Relaxed structures from a DFT study of the reaction TiI4* → TiI3* + I* on Al-terminated γ-TiAl(110) precovered with 8.8 CH3 per nm²

They can include metastable forms and reference structures, such as a clean host or a free molecule. Learned potentials proposed many of the starting structures, and made any amorphous part.

A slab (Al48C12H36Ti36), relaxed in rev-vdW-DF2 with the first 48 atoms held:
132
Lattice="12.1905 0 0 -4.0635 11.2331 0 0 0 27.5" pbc="T T F"
Al 0 1.404 6
Al 4.064 1.404 6
Al 8.127 1.404 6
Al 0 4.212 6
Al 4.064 4.212 6
Al 8.127 4.212 6
Al 0 7.021 6
Al 4.064 7.021 6
Al 8.127 7.021 6
Al 0 9.829 6
Al 4.064 9.829 6
Al 8.127 9.829 6
Ti 2.032 0 7.404
Ti 6.095 0 7.404
Ti 10.159 0 7.404
Ti 2.032 2.808 7.404
Ti 6.095 2.808 7.404
Ti 10.159 2.808 7.404
Ti -2.032 5.617 7.404
Ti 2.032 5.617 7.404
Ti 6.095 5.617 7.404
Ti -2.032 8.425 7.404
Ti 2.032 8.425 7.404
Ti 6.095 8.425 7.404
Al 0 1.404 8.808
Al 4.064 1.404 8.808
Al 8.127 1.404 8.808
Al 0 4.212 8.808
Al 4.064 4.212 8.808
Al 8.127 4.212 8.808
Al 0 7.021 8.808
Al 4.064 7.021 8.808
Al 8.127 7.021 8.808
Al 0 9.829 8.808
Al 4.064 9.829 8.808
Al 8.127 9.829 8.808
Ti 2.032 0 10.212
Ti 6.095 0 10.212
Ti 10.159 0 10.212
Ti 2.032 2.808 10.212
Ti 6.095 2.808 10.212
Ti 10.159 2.808 10.212
Ti -2.032 5.617 10.212
Ti 2.032 5.617 10.212
Ti 6.095 5.617 10.212
Ti -2.032 8.425 10.212
Ti 2.032 8.425 10.212
Ti 6.095 8.425 10.212
Al 0.005 1.401 11.605
Al 4.038 1.371 11.637
Al 0.02 4.237 11.617
Al 4.058 4.204 11.561
Al 0.013 7.041 11.587
Al 4.06 7.018 11.632
Al 8.126 7.003 11.597
Al 8.12 9.828 11.589
Al 8.138 1.433 11.712
Al 8.14 4.179 11.702
Al -0.008 9.816 11.675
Al 4.072 9.865 11.672
Ti 10.228 0.078 13.045
Ti 1.981 2.783 13.003
Ti 6.007 2.781 12.992
Ti -2.026 5.633 12.987
Ti 2.046 5.626 13.035
Ti 6.048 5.579 12.979
Ti -2.063 8.449 13.027
Ti 2.044 8.375 13.045
Ti 6.087 8.424 12.984
Ti -2.094 11.21 13.043
Ti 10.317 2.836 13.07
Ti 1.996 11.224 13.06
Al 3.987 4.177 14.209
Al -0.105 6.992 14.219
Al 8.075 7.009 14.253
Al 7.965 9.781 14.317
Al 3.946 1.427 14.586
Al 0.087 4.236 14.624
Al 4.064 9.848 14.562
Al 0.121 1.407 14.735
H 9.429 0.567 14.825
H 9.324 2.374 14.796
H 6.707 3.284 14.816
Al 4.694 7.044 14.815
C 10.071 1.518 14.858
C 5.995 4.187 14.854
H 6.679 5.109 14.853
H 2.448 5.969 14.917
C 1.814 6.948 14.931
H 2.499 7.893 14.935
H -1.543 8.907 14.94
C -2.247 9.811 14.953
Al 0.962 9.955 15.04
H -1.602 10.762 14.962
Al 6.704 1.052 15.252
Al 9.619 4.959 15.362
H 10.339 1.529 15.928
H 5.694 4.162 15.917
H 1.554 6.936 16.005
H -2.562 9.796 16.014
C 3.758 1.827 16.58
C 0.332 4.502 16.634
C 4.515 9.891 16.554
C 0.304 0.95 16.699
H 2.833 2.415 16.7
C 4.423 6.574 16.743
H 5.297 9.145 16.763
H 4.93 10.867 16.846
H 1.388 4.276 16.867
H 3.953 5.585 16.889
C 0.559 9.397 16.912
H 11.836 0.101 16.964
H 1.333 0.669 16.964
H 4.582 2.418 17.007
H 0.132 5.529 16.984
H -0.285 8.692 16.996
C 7.155 1.609 17.099
H 3.653 0.929 17.209
H 5.416 6.538 17.227
H 3.662 9.687 17.221
H 8.24 1.635 17.276
H -0.283 3.835 17.255
C 9.159 4.692 17.262
H 3.821 7.308 17.297
H 1.447 8.891 17.328
H 0.026 1.787 17.358
H 6.756 2.602 17.354
H 8.073 4.781 17.425
H 0.34 10.252 17.569
H 9.482 3.717 17.657
H 6.725 0.885 17.811
H 9.651 5.474 17.864
